formula, case, functional, remark, result
ilmenite phase of SrCeO3, "stress-free, space group R-3", r2SCAN+rVV10, not checked against measurements; the ilmenite-type cell's phonons weren't tested, mean Sr–X distance (X = bonded atom) 2.534 Å; Sr-site ECoN 5.9; mean Ce–X distance (X = bonded atom) 2.262 Å; Ce-site ECoN 5.9
ilmenite phase of SrTiO3, "stress-free, space group R-3", r2SCAN+rVV10, not checked against measurements; the ilmenite-type cell's phonons weren't tested, mean Sr–X distance (X = bonded atom) 2.493 Å; Sr-site ECoN 5.9; mean Ti–X distance (X = bonded atom) 1.957 Å; Ti-site ECoN 5.5
Ruddlesden–Popper (RP) compound Sr4Ti3O10, "(001) film clamped to the lattice of SrMoO3, space group Aea2", r2SCAN+rVV10, not checked against measurements; its symmetry isn't settled, mean Sr–X distance (X = bonded atom) 2.716 Å; minimum bond length around Sr 2.460 Å; Sr-site ECoN 10.1; maximum displacement d_max of Sr from its ideal site 0.10 Å; mean Ti–X distance (X = bonded atom) 1.955 Å; minimum bond length around Ti 1.891 Å
Hf-alloyed SrTiO3 perovskite with 1 Hf on the Ti sublattice per 4 formula units, "(110) film at -2% biaxial strain, space group P1", r2SCAN+rVV10, not checked against measurements; for one orientation of the dopants, mean Sr–X distance (X = bonded atom) 2.698 Å; minimum bond length around Sr 2.511 Å; Sr-site ECoN 10.4; maximum displacement d_max of Sr from its ideal site 0.09 Å; mean Hf–X distance (X = bonded atom) 2.037 Å; minimum bond length around Hf 2.019 Å
perovskite-type SrTiO3 in which lanthanum replaces 1 of the strontium atoms and aluminum replaces 1 of the titanium atoms in 4 formula units, "lowest arrangement found, (110) film at +2% biaxial strain, space group P1", r2SCAN+rVV10, not checked against measurements; for one orientation of the dopants, mean Sr–X distance (X = bonded atom) 2.733 Å; minimum bond length around Sr 2.602 Å; Sr-site ECoN 11.2; maximum displacement d_max of Sr from its ideal site 0.08 Å; mean La–X distance (X = bonded atom) 2.683 Å; minimum bond length around La 2.578 Å
perovskite SrTiO3/CaZrO3 (111) superlattice, "1 and 1 cation planes in turn, stress-free, space group Pc", r2SCAN+rVV10, not checked against measurements, mean Sr–X distance (X = bonded atom) 2.649 Å; minimum bond length around Sr 2.472 Å; Sr-site ECoN 8.6; maximum displacement d_max of Sr from its ideal site 0.13 Å; mean Ca–X distance (X = bonded atom) 2.500 Å; minimum bond length around Ca 2.376 Å
a (001) superlattice of rock-salt SrO and BaO, "2 and 1 cation planes in turn, stress-free, space group I4/mmm", r2SCAN+rVV10, not checked against measurements, mean Sr–X distance (X = bonded atom) 2.618 Å; minimum bond length around Sr 2.494 Å; Sr-site ECoN 5.9; maximum displacement d_max of Sr from its ideal site 0.05 Å; mean Ba–X distance (X = bonded atom) 2.671 Å; minimum bond length around Ba 2.645 Å
perovskite polymorph of SrTiO3, "(111) film clamped to the lattice of CaRuO3, space group P-1", r2SCAN+rVV10, not checked against measurements, mean Sr–X distance (X = bonded atom) 2.704 Å; minimum bond length around Sr 2.579 Å; Sr-site ECoN 11.4; maximum displacement d_max of Sr from its ideal site 0.01 Å; mean Ti–X distance (X = bonded atom) 1.936 Å; minimum bond length around Ti 1.932 Å
perovskite polymorph of SrZrO3, "(111) film at -2% biaxial strain, space group P21/c", r2SCAN+rVV10, not checked against measurements, mean Sr–X distance (X = bonded atom) 2.631 Å; minimum bond length around Sr 2.470 Å; Sr-site ECoN 7.6; maximum displacement d_max of Sr from its ideal site 0.21 Å; mean Zr–X distance (X = bonded atom) 2.085 Å; minimum bond length around Zr 2.077 Å
Al-doped SrHfO3 perovskite with 1 Al on Hf sites and 1 interstitial hydrogen per 8 f.u., "lowest arrangement found, stress-free, space group P1", r2SCAN+rVV10, not checked against measurements, mean Sr–X distance (X = bonded atom) 2.699 Å; minimum bond length around Sr 2.509 Å; Sr-site ECoN 8.8; maximum displacement d_max of Sr from its ideal site 0.37 Å; mean Hf–X distance (X = bonded atom) 2.072 Å; minimum bond length around Hf 2.014 Å
Sn-alloyed SrTiO3 perovskite with 6 Sn on the Ti sublattice per 8 formula units, "one quasi-random cell, stress-free, space group P21", r2SCAN+rVV10, not checked against measurements, mean Sr–X distance (X = bonded atom) 2.703 Å; minimum bond length around Sr 2.485 Å; Sr-site ECoN 9.3; maximum displacement d_max of Sr from its ideal site 0.15 Å; mean Sn–X distance (X = bonded atom) 2.048 Å; minimum bond length around Sn 2.033 Å
perovskite-type SrHfO3 in which scandium replaces 1 of the hafnium atoms and fluorine replaces 1 of the oxygen atoms in 8 formula units, "lowest arrangement found, stress-free, space group P1", r2SCAN+rVV10, not checked against measurements, mean Sr–X distance (X = bonded atom) 2.679 Å; minimum bond length around Sr 2.499 Å; Sr-site ECoN 8.1; maximum displacement d_max of Sr from its ideal site 0.18 Å; mean Hf–X distance (X = bonded atom) 2.076 Å; minimum bond length around Hf 1.961 Å
Ruddlesden-Popper Sr3Ti2O7, "(001) film at -1% biaxial strain, space group I4/mmm", r2SCAN+rVV10, not checked against measurements, mean Sr–X distance (X = bonded atom) 2.681 Å; minimum bond length around Sr 2.480 Å; Sr-site ECoN 9.8; maximum displacement d_max of Sr from its ideal site 0.03 Å; mean Ti–X distance (X = bonded atom) 1.941 Å; minimum bond length around Ti 1.926 Å
perovskite SrTiO3/LaAlO3 (111) superlattice, "2 and 2 cation planes in turn, stress-free, space group R3", r2SCAN+rVV10, not checked against measurements; functionals give different space groups, mean Sr–X distance (X = bonded atom) 2.716 Å; minimum bond length around Sr 2.583 Å; Sr-site ECoN 11.5; maximum displacement d_max of Sr from its ideal site 0.07 Å; mean La–X distance (X = bonded atom) 2.660 Å; minimum bond length around La 2.536 Å
perovskite SrTiO3 supercell of 4 formula units with 1 Sr replaced by La and another 1 by Na, "lowest arrangement found, stress-free, space group P1", r2SCAN+rVV10, not checked against measurements; its symmetry isn't settled, mean Sr–X distance (X = bonded atom) 2.707 Å; minimum bond length around Sr 2.551 Å; Sr-site ECoN 11.1; maximum displacement d_max of Sr from its ideal site 0.04 Å; mean Na–X distance (X = bonded atom) 2.705 Å; minimum bond length around Na 2.494 Å
Hf-alloyed SrTiO3 perovskite with 1 Hf on the Ti sublattice per 4 formula units, "(001) film clamped to the lattice of SrRuO3, space group P4", r2SCAN+rVV10, not checked against measurements; functionals give different space groups; for one orientation of the dopants, mean Sr–X distance (X = bonded atom) 2.733 Å; minimum bond length around Sr 2.567 Å; Sr-site ECoN 10.8; maximum displacement d_max of Sr from its ideal site 0.11 Å; mean Hf–X distance (X = bonded atom) 2.054 Å; minimum bond length around Hf 2.050 Å
Ruddlesden-Popper phase Sr3Ti2O7 with 2 La-for-Sr and 2 Al-for-Ti substitutions per 2 formula units, "lowest arrangement found, stress-free, space group Cmcm", r2SCAN+rVV10, not checked against measurements, mean Sr–X distance (X = bonded atom) 2.656 Å; minimum bond length around Sr 2.463 Å; Sr-site ECoN 8.8; maximum displacement d_max of Sr from its ideal site 0.05 Å; mean La–X distance (X = bonded atom) 2.679 Å; minimum bond length around La 2.664 Å
Ba-alloyed SrTiO3 perovskite with 4 Ba on the Sr sublattice per 8 formula units, "one quasi-random cell, (001) film clamped to the lattice of LaNiO3, space group P42mc", r2SCAN+rVV10, not checked against measurements; functionals give different forms of the perovskite cell; for one orientation of the dopants, mean Sr–X distance (X = bonded atom) 2.671 Å; minimum bond length around Sr 2.562 Å; Sr-site ECoN 9.7; maximum displacement d_max of Sr from its ideal site 0.36 Å; mean Ba–X distance (X = bonded atom) 2.803 Å; minimum bond length around Ba 2.715 Å
perovskite polymorph of SrSnO3, "(110) film at 0% biaxial strain, space group Pnma", r2SCAN+rVV10, not checked against measurements; functionals give different space groups, mean Sr–X distance (X = bonded atom) 2.672 Å; minimum bond length around Sr 2.509 Å; Sr-site ECoN 8.4; maximum displacement d_max of Sr from its ideal site 0.16 Å; mean Sn–X distance (X = bonded atom) 2.057 Å; minimum bond length around Sn 2.055 Å
(110)-oriented rock-salt SrO/BaO superlattice, "2 and 2 cation planes in turn, stress-free, space group Pmmn", r2SCAN+rVV10, not checked against measurements, mean Sr–X distance (X = bonded atom) 2.607 Å; minimum bond length around Sr 2.570 Å; Sr-site ECoN 5.9; maximum displacement d_max of Sr from its ideal site 0.05 Å; mean Ba–X distance (X = bonded atom) 2.719 Å; minimum bond length around Ba 2.672 Å
perovskite SrHfO3 supercell of 8 formula units with 1 Hf replaced by Ga and another 1 by Nb, "lowest arrangement found, stress-free, space group P-1", r2SCAN+rVV10, not checked against measurements, mean Sr–X distance (X = bonded atom) 2.709 Å; minimum bond length around Sr 2.493 Å; Sr-site ECoN 8.9; maximum displacement d_max of Sr from its ideal site 0.18 Å; mean Hf–X distance (X = bonded atom) 2.070 Å; minimum bond length around Hf 2.053 Å
Ruddlesden-Popper Sr2TiO4 with 2 Zr for Ti in 4 formula units, "lowest arrangement found, stress-free, space group P21/c", r2SCAN+rVV10, not checked against measurements, mean Sr–X distance (X = bonded atom) 2.672 Å; minimum bond length around Sr 2.400 Å; Sr-site ECoN 7.8; maximum displacement d_max of Sr from its ideal site 0.09 Å; mean Zr–X distance (X = bonded atom) 2.072 Å; minimum bond length around Zr 2.058 Å
Ca-alloyed SrTiO3 perovskite with 4 Ca on the Sr sublattice per 8 formula units, "one quasi-random cell, (001) film at +1% biaxial strain, space group Pm", r2SCAN+rVV10, not checked against measurements; for one orientation of the dopants, mean Sr–X distance (X = bonded atom) 2.686 Å; minimum bond length around Sr 2.471 Å; Sr-site ECoN 10.3; maximum displacement d_max of Sr from its ideal site 0.12 Å; mean Ca–X distance (X = bonded atom) 2.511 Å; minimum bond length around Ca 2.373 Å
Hf-alloyed SrTiO3 perovskite with 1 Hf on the Ti sublattice per 4 formula units, "(001) film clamped to the lattice of SrMoO3, space group P1", r2SCAN+rVV10, not checked against measurements; for one orientation of the dopants, mean Sr–X distance (X = bonded atom) 2.744 Å; minimum bond length around Sr 2.561 Å; Sr-site ECoN 10.7; maximum displacement d_max of Sr from its ideal site 0.11 Å; mean Hf–X distance (X = bonded atom) 2.058 Å; minimum bond length around Hf 2.042 Å
perovskite SrTiO3/CaTiO3 (110) superlattice, "1 and 1 cation planes in turn, stress-free, space group P42mc", r2SCAN+rVV10, not checked against measurements, mean Sr–X distance (X = bonded atom) 2.665 Å; minimum bond length around Sr 2.477 Å; Sr-site ECoN 10.3; maximum displacement d_max of Sr from its ideal site 0.18 Å; mean Ca–X distance (X = bonded atom) 2.486 Å; minimum bond length around Ca 2.351 Å
Ruddlesden–Popper (RP) compound Sr3Zr2O7, "(001) film at +2% biaxial strain, space group Cmc21", r2SCAN+rVV10, not checked against measurements, mean Sr–X distance (X = bonded atom) 2.633 Å; minimum bond length around Sr 2.415 Å; Sr-site ECoN 6.7; maximum displacement d_max of Sr from its ideal site 0.23 Å; mean Zr–X distance (X = bonded atom) 2.110 Å; minimum bond length around Zr 2.068 Å
a (111) superlattice of perovskite SrTiO3 and SrZrO3, "1 and 3 cation planes in turn, stress-free, space group P21/c", r2SCAN+rVV10, not checked against measurements, mean Sr–X distance (X = bonded atom) 2.694 Å; minimum bond length around Sr 2.517 Å; Sr-site ECoN 8.6; maximum displacement d_max of Sr from its ideal site 0.18 Å; mean Ti–X distance (X = bonded atom) 1.978 Å; minimum bond length around Ti 1.963 Å
perovskite SrHfO3 supercell of 8 formula units with 1 Sr removed and 2 H added interstitially, "lowest arrangement found, stress-free, space group Pm", r2SCAN+rVV10, not checked against measurements, mean Sr–X distance (X = bonded atom) 2.681 Å; minimum bond length around Sr 2.521 Å; Sr-site ECoN 8.3; maximum displacement d_max of Sr from its ideal site 0.29 Å; mean Hf–X distance (X = bonded atom) 2.076 Å; minimum bond length around Hf 2.020 Å
Ba-alloyed SrZrO3 perovskite with 4 Ba on the Sr sublattice per 8 formula units, "one quasi-random cell, stress-free, space group Pmm2", r2SCAN+rVV10, not checked against measurements, mean Sr–X distance (X = bonded atom) 2.770 Å; minimum bond length around Sr 2.566 Å; Sr-site ECoN 9; maximum displacement d_max of Sr from its ideal site 0.11 Å; mean Ba–X distance (X = bonded atom) 2.883 Å; minimum bond length around Ba 2.691 Å
perovskite SrHfO3 supercell of 8 formula units with 1 Hf replaced by Y and another 1 by Ta, "lowest arrangement found, stress-free, space group P-1", r2SCAN+rVV10, not checked against measurements, mean Sr–X distance (X = bonded atom) 2.676 Å; minimum bond length around Sr 2.436 Å; Sr-site ECoN 7.9; maximum displacement d_max of Sr from its ideal site 0.21 Å; mean Hf–X distance (X = bonded atom) 2.080 Å; minimum bond length around Hf 2.030 Å
perovskite polymorph of SrTiO3, "(111) film clamped to the lattice of SrVO3, space group P-1", r2SCAN+rVV10, not checked against measurements, mean Sr–X distance (X = bonded atom) 2.706 Å; minimum bond length around Sr 2.592 Å; Sr-site ECoN 11.4; maximum displacement d_max of Sr from its ideal site 0.01 Å; mean Ti–X distance (X = bonded atom) 1.937 Å; minimum bond length around Ti 1.932 Å
perovskite SrHfO3 supercell of 8 formula units with 1 Hf replaced by Al and another 1 by Ta, "lowest arrangement found, stress-free, space group P-1", r2SCAN+rVV10, not checked against measurements, mean Sr–X distance (X = bonded atom) 2.714 Å; minimum bond length around Sr 2.491 Å; Sr-site ECoN 9.2; maximum displacement d_max of Sr from its ideal site 0.17 Å; mean Hf–X distance (X = bonded atom) 2.068 Å; minimum bond length around Hf 2.046 Å